Simulation summary

formula, case, functional, remark, relaxed d_min(vac–Sc) [Å], relaxed d_min(vac–N) [Å], relaxed d_min(vac–Al) [Å]
wurtzite-phase Al₀.₆₇Sc₀.₃₃N (0001) layer between two grounded Ti-terminated TiN (111) contacts, "8 cation planes thick, ordered alloy with zigzag chains of the rarer cation, rock-salt TiN strained to fit the film, abrupt single-domain model, polarized from bottom to top, with one N vacancy in the layer of cation plane 6 from the bottom, one per 55 Å², neutral cell", r2SCAN+rVV10, not checked against measurements; the electrode is strained by up to 5.6%, 2.11, 2.94, 1.89